Computed values

Q: What does LDA give for Pd4In3Sn2 (#12)?
A: The density of electronic states g(E) within roughly 0.2 eV on either side of the Fermi level is 0.376 states/eV per atom.

Q: What does TASK give for Pt2MoS4Se2 (#187)?
A: The density of electronic states g(E) within roughly 0.2 eV on either side of the Fermi level is 0.404 states/eV per atom.

Q: What does GGA-PBEsol give for TiTaNb3 (#42) (in the TiTaW3 lattice)?
A: The density of electronic states g(E) within roughly 0.2 eV on either side of the Fermi level is 1.468 states/eV per atom.

Task: estimate the WC result for B2 MnPd (Pm-3m) (+1.2% biaxial strain in the (001) plane) (remark: not the ground state).
Answer: density of electronic states g(E) within roughly 0.2 eV on either side of the Fermi level 0.525 states/eV per atom, mean Fermi speed 5.239 10⁵ m/s, spin polarisation in the vicinity of the Fermi level -50.86 %, maximum local spin moment 3.783 Bohr magnetons, MCA energy (positive for easy-axis anisotropy) 0.049 meV atom⁻¹ and magneto-crystalline anisotropy energy (MAE) per volume (positive values favour an easy axis) 0.542 MJ/m³
In the lab, unstrained MnPd (P4/mmm) shows an ordered moment of 4.4 μB (for Mn, neutron diffraction).

Task: estimate the v2-sregTM result for SrCu2Si2 (#139) (at 16 GPa).
Answer: density of electronic states g(E) within roughly 0.2 eV on either side of the Fermi level 0.297 states/eV per atom

Task: estimate the r²SCAN+SOC result for Pt3Ag5 (#65) (+4.5% [100]/[010] shear strain).
Answer: density of electronic states g(E) within roughly 0.2 eV on either side of the Fermi level 0.467 states/eV per atom

Task: estimate the r²SCAN result for Hf3NbCN3 (Amm2) (-1.5% biaxial strain in the (001) plane).
Answer: density of electronic states g(E) within roughly 0.2 eV on either side of the Fermi level 0.279 states/eV per atom and average in-plane stress (tensile positive) -10.97 GPa

Task: estimate the HSE06+D3(BJ) result for HfTe (P4/nmm) (+2.4% biaxial strain in the (001) plane) (remark: doubtful: it relaxed to a cell whose proportions differ from the given one's by over 8%).
Answer: density of electronic states g(E) within roughly 0.2 eV on either side of the Fermi level 0.335 states/eV per atom, mean Fermi speed 3.659 10⁵ m/s, total energy per atom referenced to zero strain 15.95 meV atom⁻¹ and average in-plane stress (tensile positive) 5.057 GPa

Task: estimate the BEEF-vdW result for Hf2PdP (#63).
Answer: density of electronic states g(E) within roughly 0.2 eV on either side of the Fermi level 0.624 states/eV per atom

Q: What does HISS give for V6WFe (#38) (+1% equibiaxial strain in (001))?
A: The density of electronic states g(E) within roughly 0.2 eV on either side of the Fermi level is 0.658 states/eV per atom, the total energy per atom referenced to zero strain is 2.607 meV atom⁻¹ and the average in-plane stress (tensile positive) is 2.880 GPa.

Task: estimate the r²SCAN result for CrPd2Rh (#123) (remark: doubtful).
Answer: density of electronic states g(E) within roughly 0.2 eV on either side of the Fermi level 1.316 states/eV per atom, mean Fermi speed 3.082 10⁵ m/s, spin polarisation in the vicinity of the Fermi level 42.59 % and maximum local spin moment 3.338 Bohr magnetons

Task: estimate the HSE06 result for Cu2NiSn (#160).
Answer: density of electronic states g(E) within roughly 0.2 eV on either side of the Fermi level 0.320 states/eV per atom

Q: What does TM give for Nb2Si3C5 (#119) (-3.6% biaxial strain parallel to (001), zero out-of-plane strain)?
A: The density of electronic states g(E) within roughly 0.2 eV on either side of the Fermi level is 0.253 states/eV per atom.

Task: estimate the TPSS result for rutile-type tantalum dioxide (-2.4% equibiaxial strain in (110)).
Answer: density of electronic states g(E) within roughly 0.2 eV on either side of the Fermi level 0.343 states/eV per atom

Q: What does optB88-vdW give for Zn2GaGe (Pmma)?
A: The density of electronic states g(E) within roughly 0.2 eV on either side of the Fermi level is 0.327 states/eV per atom.

Task: estimate the r²SCAN result for Ta4CrC4 (#87) (in the Ta4NbC4 lattice).
Answer: density of electronic states g(E) within roughly 0.2 eV on either side of the Fermi level 0.305 states/eV per atom, spin polarisation in the vicinity of the Fermi level 14.80 % and maximum local spin moment 2.881 Bohr magnetons

Q: What does SCAN+rVV10 give for Al2W3Ni (#5) (at 8 GPa)?
A: The density of electronic states g(E) within roughly 0.2 eV on either side of the Fermi level is 0.673 states/eV per atom.

Task: estimate the r²SCAN+SOC result for CoCu2Al3 (P4/mmm).
Answer: density of electronic states g(E) within roughly 0.2 eV on either side of the Fermi level 0.172 states/eV per atom, maximum local spin moment 0.872 Bohr magnetons and maximum on-site orbital magnetic moment (absolute value) 0.023 Bohr magnetons

Q: What does r²SCAN give for Zr4GaSiC2 (P-6m2)?
A: The density of electronic states g(E) within roughly 0.2 eV on either side of the Fermi level is 0.345 states/eV per atom.

Q: What does LDA (VWN) give for ScRh4Ga3 (Pmmm)?
A: The density of electronic states g(E) within roughly 0.2 eV on either side of the Fermi level is 0.315 states/eV per atom.

Task: estimate the HSE06 result for ScPd2Li (#225).
Answer: density of electronic states g(E) within roughly 0.2 eV on either side of the Fermi level 0.386 states/eV per atom and mean Fermi speed 6.844 10⁵ m/s

Task: estimate the GGA-PBEsol result for BaNiPb2 (#63) (ε = +1% along [100], all other strain components zero).
Answer: density of electronic states g(E) within roughly 0.2 eV on either side of the Fermi level 0.689 states/eV per atom, total energy per atom referenced to zero strain 0.635 meV atom⁻¹ and σ (uniaxial, tension positive) 0.705 GPa

Q: What does LDA give for Ti3Co2PtSi3 (#8) ([001] axis strained uniaxially by +3%)?
A: The density of electronic states g(E) within roughly 0.2 eV on either side of the Fermi level is 0.738 states/eV per atom.

Q: What does HSE06 give for TiNi6Ge (P4/mmm)?
A: The density of electronic states g(E) within roughly 0.2 eV on either side of the Fermi level is 0.187 states/eV per atom, the GH is 101.7 GPa, the E_VRH is 263.0 GPa, the c11 is 312.4 GPa, the c12 is 158.5 GPa and the c13 is 164.9 GPa.

Q: What does GGA-PBEsol give for Pt3Al (#221)?
A: The density of electronic states g(E) within roughly 0.2 eV on either side of the Fermi level is 0.655 states/eV per atom and the mean Fermi speed is 3.876 10⁵ m/s.

Task: estimate the optB88-vdW result for Ti2TaSn (#131) (-1% equibiaxial strain in (001)).
Answer: density of electronic states g(E) within roughly 0.2 eV on either side of the Fermi level 1.645 states/eV per atom

Task: estimate the GGA-PBEsol result for UCd (P4/mmm).
Answer: density of electronic states g(E) within roughly 0.2 eV on either side of the Fermi level 1.815 states/eV per atom, mean Fermi speed 2.418 10⁵ m/s, spin polarisation in the vicinity of the Fermi level 33.77 %, GH 72.40 GPa, E_VRH 170.2 GPa and c11 201.3 GPa

Task: estimate the GGA-PBEsol result for MoCr4Al (#216) ([110] axis strained uniaxially by +1.5%).
Answer: density of electronic states g(E) within roughly 0.2 eV on either side of the Fermi level 0.629 states/eV per atom, total energy per atom referenced to zero strain 2.464 meV atom⁻¹ and σ (uniaxial, tension positive) 4.095 GPa

Q: What does GGA-PBEsol give for NiAu2CuIn2 (#156)?
A: The density of electronic states g(E) within roughly 0.2 eV on either side of the Fermi level is 0.312 states/eV per atom.

Q: What does BEEF-vdW give for Sc4AgNi2Hg (#166)?
A: The density of electronic states g(E) within roughly 0.2 eV on either side of the Fermi level is 0.803 states/eV per atom.

Q: What does r²SCAN give for BaRuGeO6 (P312)?
A: The density of electronic states g(E) within roughly 0.2 eV on either side of the Fermi level is 0.402 states/eV per atom, the spin polarisation in the vicinity of the Fermi level is 99.44 % and the maximum local spin moment is 1.424 Bohr magnetons.

Task: estimate the GGA-PBEsol result for ZrTaNi2Si4 (P4mm).
Answer: density of electronic states g(E) within roughly 0.2 eV on either side of the Fermi level 0.704 states/eV per atom, spin polarisation in the vicinity of the Fermi level -0.16 % and maximum local spin moment 0.073 Bohr magnetons